Simulation summary

PBEsol gives orthorhombic LiCuAg2Cl4 (#38) a volumetric mass density of 4.019 g/cc and an average nearest-neighbour interatomic distance of 2.371 Å.